First-principles data

formula & space group & system & functional & remark & result \\
\hline
SnIrBr5 & P21/c & no spin & r²SCAN & - & calculated lowest direct bandgap 2.05 eV \\
(0 0 1) ZrPdAgAu surface & Pmn2$_1$, no. 31 & - & r²SCAN & - & specific surface energy 1.47 J/m2 \\
TiPt2Cd & Pmmn & (211) surface & r²SCAN & - & specific surface energy 1.54 J/m2 \\
Ti$_5$O$_7$ & C2/m, no. 12 & - & r²SCAN & - & calculated E$_g$ 0.00 eV \\
Mg7Co2O9 & Cmmm & - & r2SCAN+U & - & modulus of rigidity 122 GPa; E-modulus 296 GPa \\
CaSnTe$_2$ & P4/nmm, no. 129 & - & r2SCAN+rVV10 & - & net magnetic moment μ 0.00 μB/atom \\
Lu2TiTa2Si4 & P21 & - & r²SCAN & - & D$_{calc}$ 9.40 g/cm^3; formation energy with respect to competing phases -4 meV atom⁻¹; cohesive energy (E$_{coh}$) 6.16 eV atom⁻¹; DOS at E$_F$ 0.52 per eV per atom \\
OsSbSe & P21/c & (010) surface & r2SCAN+rVV10 & - & E$_{vac}$ − E$_{VBM}$ 4.96 eV \\
KThAsSe & R3m & - & r²SCAN & - & E$_f$ -1.59 eV atom⁻¹ \\
TaReO$_6$ & P4/n, no. 85 & - & r2SCAN+rVV10 & - & net magnetic moment μ 0.00 μB/atom \\
(0001) AgTcO$_3$ surface & R$\bar{3}$c, no. 167 & - & r²SCAN & - & E$_{vac}$ − E$_F$ 5.07 eV \\
Co$_{31}$Pt$_9$Cu$_6$Ge$_2$ & P3m1, no. 156 & - & r²SCAN & - & modulus of rigidity 87 GPa; E-modulus 229 GPa \\
TmLu3Al8 & Pmmm & - & r²SCAN & - & r.m.s. velocity on the Fermi surface 7.52 10⁵ m/s; ħω_p,a 4.15 eV; ω$_p$ (E ∥ b) 6.07 eV; Drude plasma frequency for E ∥ c 4.23 eV \\
BeSiB2 & I41/amd & - & r²SCAN & - & D$_{calc}$ 2.65 g/cm^3; formation energy with respect to competing phases 223 meV atom⁻¹; cohesive energy (E$_{coh}$) 5.07 eV atom⁻¹; DOS at E$_F$ 0.01 per eV per atom \\
Ca7Zn16GeSb16 & C2/m & (20-1) surface & r²SCAN & - & specific surface energy 0.45 J/m2 \\
(1 0 2) ordered In$_{0.5}$Ga$_{0.5}$I$_2$ surface & Pnna, no. 52 & - & r2SCAN+rVV10 & - & specific surface energy 0.15 J/m2 \\
SnTe & Pnma, no. 62 & - & G0W0@r2SCAN (with r2SCAN's spin-orbit coupling added) & - & calculated direct QP gap (G₀W₀+SOC) 0.90 eV; calculated ΔE$_g$ (direct minus fundamental, SOC-corrected G0W0) 0.38 eV \\
Al4Sb3As & P-43m & neutral Al vacancy & r2SCAN+rVV10 with the RPA's correction & - & aluminum vacancy energy E$_{vac}$ with the random-phase approximation (RPA) correction 3.79 eV \\
PbMgGa$_2$O$_4$(OH)$_4$ & P$\bar{1}$, no. 2 & - & HSE06+D3 & - & E$_f$ -1.56 eV atom⁻¹ \\
BaSrAl$_2$Ge$_2$N$_6$ & Pc, no. 7 & - & HSE06 & - & calculated lowest direct bandgap 4.16 eV; bandgap calculated with spin–orbit coupling (SOC) 4.13 eV; D$_{calc}$ 5.26 g/cm^3; formation energy with respect to competing phases 16 meV atom⁻¹ \\
Be$_4$ThN$_4$ & I422, no. 97 & - & r²SCAN & - & E$_f$ -1.07 eV atom⁻¹ \\
(0001) LiTaN$_2$ surface & R$\bar{3}$m, no. 166 & - & r²SCAN & may be polar & specific surface energy 2.02 J/m2 \\
gamma-InSe & R3m & (11-20) surface & r2SCAN+rVV10 & - & specific surface energy 0.76 J/m2 \\
Ir2Cu3 & R-3m & - & r²SCAN & - & K$_0$ 228 GPa \\